Simulation summary

| Formula | Case | Method | Remark | log₁₀ of the net reaction rate per surface site (s⁻¹) at 150 °C, side reactions ignored | log₁₀ of the net reaction rate per surface site (s⁻¹) at 250 °C, side reactions ignored | log₁₀ of the net reaction rate per surface site (s⁻¹) at 350 °C, side reactions ignored |
|---|---|---|---|---|---|---|
| a-SiO$_2$ with an OH site density of 4.1 sites/nm² | reaction [C4H7O2]* + Mo(CO)6 → [C4H7O2]Mo(CO)5* + CO at a full inhibitor layer of butanoic acid (bound by nPrCOOH + OH* → C4H7O2* + H2O; 3.4 per nm²), 1.45 nm² slab cell, gas phase at 10 Pa | transition-state theory on HSE06-D3(BJ)//r2SCAN+rVV10 | not checked against measurements; an unconfirmed saddle; one patch of a glass that a learned potential made; the separated products may be too high; the slab has a lower form; with estimated vibrations | -6.0 | -4.8 | -4.0 |